HSE06 run on tetragonal ordered Ba0.8Sr0.2Au (P4/mmm), (110)-oriented surface, d_slab = 11.0 Å (remark: doubtful: it includes the strain energy of another functional's geometry) finished: surface energy per unit area = 0.45 J m⁻²